Calculated properties

When NaIrF6 [R-3] is calculated with BLYP, the density of states within about 0.2 eV of the Fermi energy is 0.939 states/eV per atom, the spin polarisation near the Fermi level is -100 % and the highest spin magnetic moment among all atomic sites is 1.190 μ_B.